MgHfRh4Zn2 (space group P4/mmm) by PBEsol (remark: without LO-TO splitting) -> highest zone-center phonon frequency 323 cm-1
anti-NiAs-type NNb, +1.6% uniaxial strain along [0001], other dimensions held by SevenNet-l3i5 (machine-learned potential) (remark: without LO-TO splitting) -> highest zone-center phonon frequency 642 cm-1
AlBiCdTe (space group R3m, no. 160) by r2SCAN (remark: without LO-TO splitting) -> highest zone-center phonon frequency 298 cm-1
ordered CuIn0.5Ga0.5Te2 (space group I-4, no. 82) by PBEsol (remark: without LO-TO splitting) -> highest zone-center phonon frequency 195 cm-1
AuZn (space group P-6m2) by rev-vdW-DF2 (remark: without LO-TO splitting) -> highest zone-center phonon frequency 153 cm-1
CuLu3O6 (space group P-1, no. 2), +3% uniaxial strain along [100], other dimensions held by PBEsol (remark: without LO-TO splitting) -> highest zone-center phonon frequency 615 cm-1
AgAsCl6Cs (space group C2, no. 5), +1% uniaxial strain along [001], other dimensions held by r2SCAN (remark: without LO-TO splitting) -> highest zone-center phonon frequency 301 cm-1
Ti3W (space group Cmmm, no. 65) by PET-MAD-S 1.6 (machine-learned potential) (remark: without LO-TO splitting) -> highest zone-center phonon frequency 207 cm-1